{"compound": "NbWReS6", "system": "ultrathin sheet, uniaxial strain εyy = -1%, y in-plane and ⊥ shortest lattice vector", "method": "GLLB-SC", "theoretical lowest direct bandgap [eV]": 1.930}
{"compound": "Ga3AlP2As2", "space_group": "Cm", "method": "GW (G0W0 from PBE)", "theoretical lowest direct bandgap [eV]": 2.132}
{"compound": "Si2GeO6", "space_group": "C2, #5", "system": "+2.4% biaxial strain in (001), no Poisson relaxation", "method": "B3LYP", "theoretical lowest direct bandgap [eV]": 7.147}
{"compound": "Al3AsSb2", "space_group": "Imm2, #44", "system": "+2.4% equibiaxial strain in (001)", "method": "GW (G0W0 from PBEsol)", "theoretical lowest direct bandgap [eV]": 1.677}
{"compound": "ScInGaN3", "space_group": "P3m1", "method": "PBE0", "theoretical lowest direct bandgap [eV]": 3.502}
{"compound": "alpha-sodium disulfide", "system": "uniaxial strain ∥ [1-100]: -1%", "method": "GGA-PBE", "theoretical lowest direct bandgap [eV]": 1.616}
{"compound": "Zn2GeSiN4", "space_group": "P21", "system": "+1% biaxial strain in the (001) plane", "method": "HSE06@PBE", "theoretical lowest direct bandgap [eV]": 4.200}
{"compound": "SnSe", "system": "sheet", "method": "r²SCAN", "theoretical lowest direct bandgap [eV]": 0.999}